Calculated properties

La₃Ge₆N₁₁ (space group P4bm), (110) surface
functional: r2SCAN meta-GGA
ionization energy: 3.41 eV

cubic cesium lithium molybdate, (110) surface
functional: r2SCAN meta-GGA
ionization energy: 6.90 eV

BaAl₂Sb₄ (barium aluminum antimonide) (space group C2/m), (100) surface
functional: r²SCAN+rVV10
ionization energy: 2.79 eV

Rb₂SnTe₄ (rubidium tin telluride) (space group P2₁/c), (111̄) surface
functional: r²SCAN+rVV10
ionization energy: 4.80 eV